First-principles data

Crystal; Space group; Theory; Remark; Result
tetragonal Ti₂RhNiAg₂Al₂; P4mm, tetragonal; HSE06 hybrid DFT; -; calculated electronic band gap 0.00 eV
hexagonal La₃CuPbS₇; P6₃, hexagonal; SevenNet-0 (machine-learned potential); -; K0 42 GPa
trigonal Nb₃CoNi₂Si₃; P3m1, trigonal; r2SCAN meta-GGA; doubtful: the average over energy may be far from the value at the Fermi level itself, and can even change the other way; electronic density of states near the Fermi level (within about 0.2 eV) 0.473 states/eV per atom
rhombohedral Sb₂Al₅P₄As₃; R3m, rhombohedral; PET-MAD-S 1.6 (machine-learned potential); -; wavenumber of the lowest-lying optical phonon at the Brillouin zone centre (negative if imaginary) -31.23 cm⁻¹